Computed values

r2SCAN+rVV10 run on TlCaScBr₆ (No. 163) finished: thallium 6s occupation number per atom = 2.0, mean energy of the filled thallium 6s states measured from the valence band edge = -3.36 eV, thallium 6p occupation number per atom = 0.8, scandium 3d occupation number per atom = 1.5, bromine 4p occupation number per atom = 5.5, mean energy of the filled bromine 4p states measured from the valence band edge = -1.92 eV
DFT-r2SCAN run on VNi₄Ga (No. 12) finished: gallium 4p occupation number per atom = 2.7, DOS-weighted average of E − EF over occupied Ga 4p states = -4.12 eV